- Y2BiO2(101) (I4/mmm)/KAuO2(011) (Pmmm): r²SCAN+rVV10 (remark: this method failed a lab check: work of separation) work of separation 1.77 J/m²
- Nb(110)/CeO2(111) (fluorite structure): r²SCAN+rVV10 (remark: this method failed its lab check) work of separation 2.84 J/m², effective work of adhesion min(W_sep, 2γ_metal) 2.84 J/m², equilibrium wetting angle θeq 82 °
- Ni2Si(001) (Pnma)/AlF3(01-12) (R-3c): r²SCAN+rVV10 (remark: this method failed a lab check: work of separation) work of separation 0.54 J/m²
- LaZn5(10-10) (P6/mmm)/CuAlTe2(001) (I-42d): r²SCAN+rVV10 (remark: this method failed a lab check: work of separation) work of separation 1.63 J/m²
- SnF4(001) (I4/mmm)/ScPO4(110) (I4_1/amd): r²SCAN+rVV10 work of separation 0.26 J/m², shortest interatomic distance across the interface 2.23 Å, interfacial dipole energy 0.21 eV
- ZnGa2O4(100) (Fd-3m)/Ba3In2O6(001) (I4/mmm): r²SCAN+rVV10 work of separation 1.53 J/m², shortest interatomic distance across the interface 1.83 Å, interfacial dipole energy 1.81 eV
- NbAu2(10-10) (P6/mmm)/Ag2GeS3(100) (Cmc2_1): r²SCAN+rVV10 (remark: this method failed a lab check: work of separation) work of separation 2.63 J/m²
- Ag(001) on WB(110) (α-MoB structure): r²SCAN+rVV10 work of separation 2.17 J/m², effective work of adhesion min(W_sep, 2γ_metal) 2.17 J/m², equilibrium wetting angle θeq 47 °, film–substrate separation 2.03 Å
- Pnma Cd2GeAs4(001) on P21/c La2SiO5(100): r²SCAN+rVV10 work of separation 0.51 J/m², shortest interatomic distance across the interface 2.23 Å, interfacial dipole energy 1.23 eV
- Ag3AsS4(010) (Pmn2_1)/Sb2Te3(0001) (R-3m): r²SCAN+rVV10 work of separation 0.30 J/m², shortest interatomic distance across the interface 3.38 Å, interfacial dipole energy 0.35 eV
- InGaAs2(100) (P-4m2) [zincblende (110)]/Th3P4(110) (I-43d): r²SCAN+rVV10 work of separation 1.30 J/m², shortest interatomic distance across the interface 2.30 Å, interfacial dipole energy 0.42 eV
- Sn(100)/TiO2-terminated BaTiO3(001) (cubic perovskite structure): r²SCAN+rVV10 (remark: this method failed a lab check: a work of adhesion's change between two substrates) work of separation 0.70 J/m², effective work of adhesion min(W_sep, 2γ_metal) 0.70 J/m², equilibrium wetting angle θeq 79 °
- SnTe(100) (Fm-3m)/AlInN2(010) (Pmc2_1) [wurtzite (10-10)]: r²SCAN+rVV10 work of separation 1.29 J/m², shortest interatomic distance across the interface 2.12 Å, interfacial dipole energy 0.43 eV
- P63/mmc Co(0001) on P42/mnm TaO2(100): r²SCAN+rVV10 work of separation 1.95 J/m², shortest interatomic distance across the interface 1.98 Å, V_CPD 0.49 eV
- HgCdTe2(100) (P-4m2) [zincblende (110)]/SrNb2O6(010) (P2_1/c): r²SCAN+rVV10 work of separation 0.39 J/m², shortest interatomic distance across the interface 2.35 Å, interfacial dipole energy 0.49 eV
- LaSeF(0001) (P6_3/mmc)/DyCl3(010) (Cmcm): r²SCAN+rVV10 work of separation 0.15 J/m², shortest interatomic distance across the interface 2.95 Å, interfacial dipole energy 0.20 eV